When the monoclinic nickel diphosphide (20-1) surface (C2/c) (P-terminated, with Ni beneath) is calculated with r²SCAN, the isotropic part of the surface stress tensor (positive for tension) is -0.8 N/m.

We ran r²SCAN+rVV10 on the β-mercury sulfide (100) surface (terminated by a half-occupied layer of Hg, with S beneath) and found that its isotropic part of the surface stress tensor (positive for tension) is 0.2 N/m.

When the (001) surface of AgAuF4 (I4/mcm) (ending in half a plane of Ag over 2 F) is calculated with r²SCAN, the isotropic part of the surface stress tensor (positive for tension) is -0.6 N/m.

When the rock-salt yttrium nitride (110) surface (Fm-3m) (terminated by a half-occupied layer of YN, with YN beneath) is calculated with r²SCAN, the isotropic part of the surface stress tensor (positive for tension) is 0.7 N/m.